Calculated properties

Y₃AlSe₂ (0 0 1) surface in #71, 6.3 Å film by DFT (PBEsol) => workfunction 3.03 eV
ordered AlP₀.₈Sb₀.₂ in #82 by rev-vdW-DF2 => calculated width of the largest electronic gap close to EF 1.399 eV, calculated E_LUMO − E_HOMO 1.399 eV